{"formula": "gas-phase ligand-exchange reaction TiBr4 + GeH4 → TiHBr3 + GeH3Br", "xc": "transition-state theory with Eckart tunneling on r2SCAN-D4//ωB97X-D3(BJ)", "remark": "not checked against measurements", "log₁₀ of the second-order rate constant (cm³ molecule⁻¹ s⁻¹) in the infinite-pressure limit at 100 °C": -32.0, "log₁₀ of the second-order rate constant (cm³ molecule⁻¹ s⁻¹) in the infinite-pressure limit at 200 °C": -27.9, "log₁₀ of the second-order rate constant (cm³ molecule⁻¹ s⁻¹) in the infinite-pressure limit at 300 °C": -25.2, "log₁₀ of the second-order rate constant (cm³ molecule⁻¹ s⁻¹) in the infinite-pressure limit at 400 °C": -23.2}